Formula & Symmetry & Method & Phonon contribution to the basal-plane electrical resistivity at 300 K [μΩ·cm] & c-axis ρ$_e$-ph at 300 K [μΩ·cm] & λ$_{ep}$ & 300 K electron mean free path [nm] \\
\hline
Sc3Zn2Ga & P-3m1 & r²SCAN & 26.65 & 28.01 & 0.240 & 5.984 \\